DFT results

According to DFT-LDA, substitutional Na on the Zr site in 1T-zirconium ditelluride (1 in 9) has a density of states within about 0.4 eV of the Fermi level of 0.393 states/eV per atom.
According to MS2, Ga1 Ru4 Si1 V2 (P4₂/mmc) has a density of states within about 0.4 eV of the Fermi level of 0.497 states/eV per atom, a spin polarisation near the Fermi level of 26.99 % and a largest spin moment on one atom of 0.408 μB.
At the HSE level, Ni8 Sc3 Sn1 (Cm) shows a density of states within about 0.4 eV of the Fermi level of 0.571 states/eV per atom.
At the rVV10 level, substitutional Cl on the Se site (site 1 of 2) in Pt2 S2 Se4 Ti1 (P3̄m1) (1 in 16) shows a density of states within about 0.4 eV of the Fermi level of 0.470 states/eV per atom.
At the HSE level, substitutional Zn on the Pt site (site 3 of 4) in Au1 Pd2 Pt9 (P4/mmm) (1 in 36) shows a density of states within about 0.4 eV of the Fermi level of 0.966 states/eV per atom.
According to r²SCAN, substitutional Pd on the Rh site in Ir4 Rh1 (C2/m) (1 in 6) has a density of states within about 0.4 eV of the Fermi level of 0.978 states/eV per atom.
At the DFT-LDA level, Ag6 In1 Sb1 (P4/mmm) shows a density of states within about 0.4 eV of the Fermi level of 0.279 states/eV per atom.
According to HSE, Cu5 Ir1 Ni1 (Cm) has a density of states within about 0.4 eV of the Fermi level of 0.375 states/eV per atom.
At the optB88-vdW level, SrPdAg4 (F-43m) (remark: doubtful: the average over energy may be far from the value at the Fermi level itself, and can even change the other way) shows a density of states within about 0.4 eV of the Fermi level of 0.293 states/eV per atom.
At the r²SCAN level, a neutral Ni-site vacancy (8-fold site) in Ni3 Si4 Ti1 (Pmc2₁) (32-atom cell) shows a density of states within about 0.4 eV of the Fermi level of 0.409 states/eV per atom.
According to r²SCAN+SOC, substitutional C on the N site (next to 3 Hf and 3 Nb) in Hf1 N2 Nb1 (P6̄m2) (1 in 24) has a density of states within about 0.4 eV of the Fermi level of 0.277 states/eV per atom.
At the vdW-DF3-opt1 level, Cr4 Nb4 Sn1 (Imm2) shows a density of states within about 0.4 eV of the Fermi level of 0.912 states/eV per atom.
At the HSE level, a neutral Al-site vacancy in Al2 Fe5 Ga1 (I4/mmm) (32-atom cell) shows a density of states within about 0.4 eV of the Fermi level of 0.309 states/eV per atom, a spin polarisation near the Fermi level of -28.73 %, a net spin moment of the cell of 50.88 μB and a largest spin moment on one atom of 2.936 μB.
According to GGA-PBEsol, Co1 Fe4 Mn3 (C2/m) has a density of states within about 0.4 eV of the Fermi level of 1.213 states/eV per atom, a spin polarisation near the Fermi level of 33.98 % and a largest spin moment on one atom of 2.338 μB.
At the TM level, substitutional Hf on the Sc site in NiAs-type scandium monotelluride (1 in 24) shows a density of states within about 0.4 eV of the Fermi level of 0.787 states/eV per atom.
At the HSE level, Ag6InAl (P4/mmm) shows a density of states within about 0.4 eV of the Fermi level of 0.268 states/eV per atom.
According to HISS, a neutral Ru-site vacancy (14-fold site) in Hf3 Ru4 Ta1 (P4/mmm) (32-atom cell) (remark: doubtful) has a density of states within about 0.4 eV of the Fermi level of 0.200 states/eV per atom.
According to GGA-PBEsol, substitutional Nb on the Hf site in Bi5 Hf1 La3 (P6₃/mcm) (1 in 4) (remark: doubtful) has a density of states within about 0.4 eV of the Fermi level of 0.378 states/eV per atom.
According to TM, L12 TiIr₃ has a density of states within about 0.4 eV of the Fermi level of 0.720 states/eV per atom.
According to r²SCAN+rVV10, substitutional Hf on the Nb site in Cu2 Nb1 (P6/mmm) (1 in 12) (remark: doubtful) has a density of states within about 0.4 eV of the Fermi level of 0.284 states/eV per atom.
At the optB88-vdW level, Ge1 Si3 Ta1 W1 (P4mm) shows a density of states within about 0.4 eV of the Fermi level of 0.242 states/eV per atom.
According to r²SCAN, Fe6 Ge6 Mn1 (P6/mmm) has a density of states within about 0.4 eV of the Fermi level of 0.446 states/eV per atom, a spin polarisation near the Fermi level of -19.21 % and a largest spin moment on one atom of 4.029 μB.
At the r²SCAN+SOC level, substitutional Ti on the W site in C5 Hf1 Nb3 W1 (R3m) (1 in 4) shows a density of states within about 0.4 eV of the Fermi level of 0.296 states/eV per atom.
According to GGA-PBEsol, D019 Ni₃In has a density of states within about 0.4 eV of the Fermi level of 1.182 states/eV per atom, a spin polarisation near the Fermi level of -18.61 % and a largest spin moment on one atom of 0.176 μB.